Computed values

| Crystal | Symmetry | Case | Method | Remark | Result |
|---|---|---|---|---|---|
| Sc₂Ni₂Ge₃ | Cmcm, #63 | biaxial ε∥ = -1.5%, (001) plane | DFT (PBEsol) | - | DOS near EF (about ±0.4 eV) 0.454 states/eV per atom; E_strain 5.387 meV per atom; direction-averaged in-plane stress σip (positive for tension) -3.782 GPa |
| Y₆AsBi₃Sb₂ | C2, #5 | +3% axial strain in the [100] direction | TASK | - | DOS near EF (about ±0.4 eV) 0.075 states/eV per atom |
| Al₃B₄N₆As | R3m, #160 | biaxial ε∥ = +1.6%, (0001) plane | HSE06 hybrid DFT | - | DOS near EF (about ±0.4 eV) 0.038 states/eV per atom |
| NbMo₃Se₆Te₂ | P3m1, #156 | +1.6% biaxial (0001) strain at constant perpendicular cell length | r2SCAN+D3(BJ) | doubtful: the average over energy may be far from the value at the Fermi level itself, and can even change the other way | DOS near EF (about ±0.4 eV) 0.241 states/eV per atom |
| AgAuGa2Se8 | P-1 | - | DFT-LDA | - | DOS near EF (about ±0.4 eV) 0.379 states/eV per atom |
| VNbTaO₆ | P4₂nm, #102 | AFM, alternating (001) planes | optPBE-vdW | - | DOS near EF (about ±0.4 eV) 0.365 states/eV per atom; largest on-site spin moment 2.198 μB |
| CoNiIn₁₂ | I4/mmm, #139 | biaxial ε∥ = -1.5%, (110) plane | DFT (PBEsol) | - | DOS near EF (about ±0.4 eV) 0.532 states/eV per atom; direction-averaged in-plane stress σip (positive for tension) -1.396 GPa |
| NbRu₃O₈ | C2/m, #12 | at a pressure of 5 GPa | DFT (PBEsol) | - | DOS near EF (about ±0.4 eV) 0.692 states/eV per atom |
| Lu3ZrRu4 | C2/m | - | BLYP | - | DOS near EF (about ±0.4 eV) 0.735 states/eV per atom |
| Sn₆Ge₇C₃ | Pm, #6 | - | GAM | - | DOS near EF (about ±0.4 eV) 0.249 states/eV per atom |
| Sc₆Zn₆SnPb₂ | C2/m, #12 | - | HSE06 hybrid DFT | - | DOS near EF (about ±0.4 eV) 0.557 states/eV per atom |
| TaWV₂S₈ | Pmm2, #25 | FM | r2SCAN+D3(BJ) | - | DOS near EF (about ±0.4 eV) 0.274 states/eV per atom; spin polarization around the Fermi energy -27.93 %; largest on-site spin moment 1.307 μB |
| Nb₂Co₃Si | P6₃/mmc, #194 | - | SCAN | - | DOS near EF (about ±0.4 eV) 1.035 states/eV per atom |
| Ta6S | P-1 | - | HSE06 hybrid DFT | - | DOS near EF (about ±0.4 eV) 0.428 states/eV per atom |
| Au₉CuAg₂ | Cmmm, #65 | - | vdW-DF2 | - | DOS near EF (about ±0.4 eV) 0.274 states/eV per atom |
| Co2Al5 | R-3m | spins alternating (11-20) planes | mTASK | - | DOS near EF (about ±0.4 eV) 0.401 states/eV per atom; largest on-site spin moment 1.197 μB |
| TaPt₃Se₈ | C2/m, #12 | at a pressure of 8 GPa | mBEEF | - | DOS near EF (about ±0.4 eV) 0.311 states/eV per atom |
| Pd₈Sn₂Bi | C2/m, #12 | -0.8% axial strain in the [100] direction | DFT (PBEsol) | - | DOS near EF (about ±0.4 eV) 0.473 states/eV per atom; E_strain 0.318 meV per atom; uniaxial stress (tension positive) -0.689 GPa |
| Y₃Li₄Ge₄ | Immm, #71 | with the lattice vectors of Y₃Cu₄Ge₄ | DFT (PBEsol) | - | DOS near EF (about ±0.4 eV) 0.236 states/eV per atom |
| TaNb₂MoC₄ | P1, #1 | Cm-type ordering | DFT (PBEsol) | doubtful: the cells may differ in a second way, such as a distortion that only some of them made, so their differences needn't come from the stated change | DOS near EF (about ±0.4 eV) 0.334 states/eV per atom; energy relative to the C2/m ordering -1.065 meV per atom |
| HfMn2Zn3 | P4/mmm | - | DFT-LDA | - | DOS near EF (about ±0.4 eV) 0.705 states/eV per atom; largest on-site spin moment 3.049 μB |
| Ba₃LaTa₄Ir₄ | I4mm, #107 | - | r2SCAN meta-GGA | - | DOS near EF (about ±0.4 eV) 0.884 states/eV per atom |
| TaMoSi | Pnma | - | vdW-DF-cx | - | DOS near EF (about ±0.4 eV) 0.674 states/eV per atom |
| C₁₈H₁₀F₂N₂O₄ | P1̄, #2 | - | r2SCAN meta-GGA | - | DOS near EF (about ±0.4 eV) 0.087 states/eV per atom |